Simulation summary

1. a shorted capacitor of polar (Pca21) Hf0.5Zr0.5O2 (001) between Pd(111) electrodes, 8 cation planes thick, ordered alloy, fcc Pd strained to fit the film, abrupt single-domain model, polarization counted from cubic fluorite: PBEsol on r²SCAN+rVV10 geometries (remark: the same calculation in HSE06 missed its lab check; the electrode is strained by up to 5.4%) Φn (P pointing away from the interface) 2.18 eV, Schottky barrier for electrons ΦBn (P toward the contact) 2.48 eV, Schottky barrier for holes ΦBp (P away from the contact) 1.86 eV, Schottky barrier for holes ΦBp (P toward the contact) 1.56 eV